crystal & space group & method & result \\
\hline
Pt2Ag & P-3m1 & r2SCAN & net spin moment 0.00 Bohr magnetons per atom \\
LaMgAl3O7 & Cmm2 & HSE06 & calculated direct gap E_g^dir 5.69 eV \\
AgInAl4Se8 & C2 & r2SCAN & ΔH_f -0.88 eV/atom \\
Al3PSe2S & Cm & r2SCAN+rVV10 & net spin moment 0.00 Bohr magnetons per atom \\